Computed values

Task: estimate the HSE result for the neutral V_Pd defect in rhombohedral Pd3AuP8 (space group R-3) (calculated in a cell of 24 atoms).
Answer: density of states within about 0.4 eV of the Fermi energy 0.272 states/eV per atom

Q: What does PET-MAD-S 1.6 (machine-learned potential) give for orthorhombic Sr3In2Sn2 (space group Immm)?
A: The softest optical mode frequency at q = 0 (negative if unstable) is 39.36 cm⁻¹.

Task: estimate the r²SCAN result for the neutral V_Zr defect in hexagonal Zr2ZnN (space group P63/mmc) (calculated in a cell of 32 atoms).
Answer: average outward breathing displacement of the defect's nearest neighbours 0.156 Å and largest displacement of a host atom 0.262 Å

Task: estimate the GGA-PBEsol result for trigonal BaPbRu2O6 (space group P3m1).
Answer: density of states within about 0.4 eV of the Fermi energy 0.574 states/eV per atom

Q: What does r2SCAN-L give for the (11-20) rhombohedral SrCaNF surface (space group R3m) (10.8 Å thick layer)?
A: The calculated electronic band gap is 0.94 eV.

Q: What does PET-OMat-S (machine-learned potential) give for the Bi_In defect (6-fold site) in trigonal Pt2In3 (space group P-3m1) (on 1 of 18 sublattice sites)?
A: The energy of substitution is 1.01 eV.

Task: estimate the r²SCAN result for a neutral Mo vacancy in Nb2W2MoC5 (space group P3m1) (40-atom cell, from the pure elements).
Answer: E_f 5.67 eV

Q: What does HSE give for the (100) surface of BaMgAu2Zn (space group I-4m2) (4.3 Å film) (remark: doubtful: it includes the strain energy of another functional's geometry)?
A: The γ_surf is 0.69 J/m^2.